rSCAN run on orthorhombic YVO4 (Cmcm) (remark: doubtful: it includes the strain energy of another functional's geometry) finished: ΔE relative to I41/amd = 97.61 meV/atom
HISS run on SrSi2 (R-3m) (remark: doubtful: it includes the strain energy of another functional's geometry) finished: ΔE relative to I41/amd = -46.78 meV/atom
MS0 run on orthorhombic ScVO4 (Cmcm) finished: ΔE relative to I41/amd = 8.74 meV/atom
PBEsol+U run on monoclinic LuVO4 (P2/c) (remark: doubtful: it includes the strain energy of another functional's geometry) finished: ΔE relative to I41/amd = 22.28 meV/atom
LDA run on InPO4 (C2221) (remark: doubtful: it includes the strain energy of another functional's geometry) finished: ΔE relative to I41/amd = 99.32 meV/atom
HSE03 run on tetragonal LaVO4 (I41/a), started as I41/a (remark: doubtful: it includes the strain energy of another functional's geometry) finished: ΔE relative to I41/amd = 40.62 meV/atom